Calculated properties

According to r2SCAN, of the electrons alone, at long wavelengths, Na3Mg6Al(PO4)6 [#167] has a refractive index (RI) of 1.639 and a birefringence of 0.017.
At the r2SCANh, of the electrons alone, at long wavelengths level, Ti7Ta4O24 [#47] shows a refractive index (RI) of 2.404 and a birefringence of 0.131.
According to HSE06, on the structure from r2SCAN+U, of the electrons alone, at long wavelengths, FeNbO4 [Pmmn] has a refractive index (RI) of 2.387 and a birefringence of 0.104.
According to HSE06, on the structure from r2SCAN, of the electrons alone, at long wavelengths, TlGdTi2O6 [#36] has a refractive index (RI) of 2.276 and a birefringence of 0.113.
According to r2SCAN, of the electrons alone, at long wavelengths, V2O5 (divanadium pentoxide) [#139] has a refractive index (RI) of 2.896 and a birefringence of 0.435. In experiments on V2O5 (Pmmn), the refractive index is 2.42.
According to HSE06, on the structure from r2SCAN+U, of the electrons alone, at long wavelengths, ordered Na3Sr0.5Ca0.5Fe2P3O12 [#148] has a refractive index (RI) of 1.642 and a birefringence of 0.006.
At the r2SCAN, of the electrons alone, at long wavelengths level, Ge2As2S7 [#43] shows a refractive index (RI) of 1.900 and a birefringence of 0.312.
According to HSE06, of the electrons alone, at long wavelengths, Ti3Po2O10 [Pbcn] has a refractive index (RI) of 2.518 and a birefringence of 0.115.